Calculated properties

Within DFT (r2SCAN), FeOF (Pnma, no. 62) is found to have a Curie Weiss temperature of -1390 K.